formula	space group	system	method	remark	result
amorphous Ga-Zn mixed oxide with a molar Ga-to-Zn ratio of 2:1	-	Ga atom (bonded to 5 O; 3.86 Å from the defect) at interstitial H (charge -1; as H on metal; nearest metals Ga at 1.6 Å, Zn at 2.5 Å, Zn at 3.0 Å, Zn at 3.1 Å and Zn at 3.2 Å)	LAK on r2SCAN geometries	such values missed their lab check; a learned potential made the glass; usually not the lowest form at this charge	⁷¹Ga quadrupolar coupling constant C_Q 30.0 MHz
hexagonal gallium(III) nitride	-	V_Ga-Ca_Ga, total magnetic moment 2 μB for q = -2 and 1 μB for q = -3	HISS + one-dimensional multiphonon theory with HSE06 coupling	one charge is never the lowest (negative U); the pair isn't bound at some charges; from an extrapolated curve; other routes probably dominate; such values missed their lab check badly, and real capture can be far faster	σ_p (direct multiphonon, 300 K, q = -3) 3.7e-23 cm²
interstitial Zr in amorphous Ni₆₀Nb₄₀	-	initial guess: largest voids, structure relaxed, mean across sites	RPBE on r2SCAN geometries	not checked against measurements; a learned potential made the glass	solution energy with bulk zirconium as the reference state 0.75 eV
Pr-substituted polar orthorhombic HfO₂ with Pr on 6.25% of cation sites and 1.56% of the O sites vacant to compensate it	-	stress-free, single Hf₃₀Pr₂O₆₃ special quasirandom structure, lowest-barrier path found without constraints for polarization reversal in 32 formula units	r2SCAN+rVV10	not checked against measurements	ferroelectric switching barrier 45.7 meV per formula unit
elementary step SiHCl₃* → SiHCl₂* + Cl* on the Rh-precovered (20.2 per nm²) Si-terminated RhSi(011) surface of MnP type, axes b < a < c	-	supercell area of 1.58 nm²	optB88-vdW//rev-vdW-DF2	the same calculation in rev-vdW-DF2 missed its lab check on clean surfaces' barriers; the clean surface's value is doubtful; the saddle is mainly another motion than the bond's breaking	difference in gas-referenced transition-state energy between the covered and clean surfaces (covered − clean) -0.34 eV
amorphous In-Ga oxide (In:Ga = 3:1)	-	In atom (bonded to 5 O; to 6 O without the defect; 2.49 Å from the defect) at an O vacancy (charge +2; the missing O was bonded to 2 In and 1 Ga; nearest metals Ga at 2.1 Å, In at 2.5 Å, In at 2.7 Å, In at 3.1 Å and In at 3.2 Å)	r2SCAN	not checked against measurements; a learned potential made the glass; without the cell's charged background, about 0.2 eV higher per unit of positive charge; with the core hole its sign may differ	In 1s binding energy shift without final-state effects, relative to the In average in the defect-free film -0.15 eV; initial-state In 1s core-level binding energy shift relative to the same atom in the defect-free structure 0.05 eV
OH-terminated amorphous InGaZnO₄ (6.9 OH nm⁻²)	-	band of the O-H stretch of hydrogen-bonded OH bonded to Ga and In (one mode per cell) at the reacting site after the step O-H* + HfCl4 → O-HfCl3* + HCl, 1.2 nm² surface cell	PBEsol	not checked against measurements; one small patch, and a learned potential made the glass; the product may have lower forms; rough, from few k-points	in-plane IR intensity per cell (x + y) 2600 km/mol
aluminium nitride	-	bismuth dopant on an aluminum site, in the q = +2 charge state	PBEsol (partly with r2SCAN force constants) + T-matrix	not checked against measurements; the defect's scattering is probably a little low; a charged defect's resonance can depend on the cell's size; from a small supercell, whose images affect the defect strongly	lowest frequency of resonant phonon scattering, identified from phase shifts, sharp or broad 2.9 THz
Cl-doped Σ3 (111)[11̄0] coherent twin grain boundary of fcc Rh	-	boundary loaded with 1.33 solute atoms per nm²	RPBE	the same calculation in r2SCAN missed its lab check	energy change on moving the solute from its most stable bulk Rh site to the most stable segregation site (negative if bound) -0.10 eV
diffusion of the pair of substitutional Ti and a vacancy on Si sites along the (011) twin boundary in MnP-type NiSi	-	-	RPBE	not checked against measurements	segregation energy relative to the same defect in bulk NiSi (negative = favourable) -0.33 eV
amorphous Ga-Zn mixed oxide with a molar Ga-to-Zn ratio of 1:2	-	11 O atoms (those within 4 Å of the defect) at an O vacancy (charge +2; the missing O was bonded to 1 Ga and 2 Zn; nearest metals Zn at 2.4 Å, Ga at 2.4 Å, Zn at 3.0 Å, Zn at 3.2 Å and Zn at 3.5 Å)	r2SCAN	not checked against measurements; a learned potential made the glass; without the cell's charged background, about 0.2 eV higher per unit of positive charge	site-averaged initial-state O 1s CLBE shift relative to the same sites without the defect 0.24 eV
interfacial Au in the Cu(111)/Ta-TaN(0001) coincidence interface (Ta-terminated TaN, WC structure type)	-	solute at the most open of the Cu sites, 0.66 nm² of interface per solute, matching 4:3 surface unit cells, rotated 30°, TaN at -0.6% and -0.6% strain	r2SCAN	not checked against measurements; an idealized interface, with no sites tried inside the TaN	segregation energy relative to a substitutional site in bulk Cu (negative = favorable segregation) -0.03 eV
diamond cubic silicon	-	Niᵢ-Al_Si, total magnetic moment 1 μB for q = 0 and 0 μB for q = -1	DD-r2SCAN	such values missed their lab check	lattice relaxation energy in charge state 0, starting from the relaxed structure of charge state -1 0.11 eV; Huang–Rhys factor for lattice relaxation after the charge-state change -1 → 0, evaluated in charge state 0 9.3; effective phonon frequency ħΩ for charge state 0 in the 0/-1 configuration coordinate diagram 12 meV; lattice relaxation energy in charge state -1, starting from the relaxed structure of charge state 0 0.10 eV; Huang–Rhys factor for lattice relaxation after the charge-state change 0 → -1, evaluated in charge state -1 8.9; effective phonon frequency ħΩ for charge state -1 in the 0/-1 configuration coordinate diagram 12 meV
amorphous Ga-Zn oxide (Ga:Zn = 5:1)	-	Ga atom (with a share of the trapped electrons; neighbours O at 1.87, 1.87 and 1.91 Å; nearest metal Ga at 2.41 Å; 1.45 Å from the defect) at an O vacancy (charge 0; the missing O was bonded to 2 Ga and 1 Zn; nearest metals Ga at 1.4 Å, Ga at 1.6 Å, Zn at 2.3 Å, Ga at 2.8 Å and Ga at 3.2 Å)	HSE06 on r2SCAN geometries	such values missed their lab check; a learned potential made the glass; the sign means little, as η is near 1	⁷¹Ga quadrupolar coupling constant C_Q 15.9 MHz; EFG tensor asymmetry 0.94
decomposition of MoOCl₄* to MoOCl₃* + Cl* over silicon-terminated Mo₃Si(110) with preadsorbed oxygen (14.8 atoms/nm²)	-	supercell area of 1.35 nm²	optB88-vdW//rev-vdW-DF2	the same calculation in rev-vdW-DF2 missed its lab check on clean surfaces' barriers; the layer has a lower arrangement that the search missed; the surface itself rearranges; the layer rearranges into a higher form than its reference, and a lower one may exist; any barrier to entering the layer is left out	apparent activation barrier, referenced to the gas-phase reactant -0.17 eV
cubic Y2O3	Ia-3	Ge on Y's site, on the Y site with 6 O neighbours at a mean 2.28 Å, net spin 1 μB at charge 0 and 0 μB at charge -1	DD-r2SCAN + one-dimensional multiphonon theory with HSE06 coupling	one charge is never the lowest (negative U); one vibration describes it poorly; such values missed their lab check badly, and real capture can be far faster	direct NMP electron capture cross section, 300 K, charge state 0 2.4e-19 cm²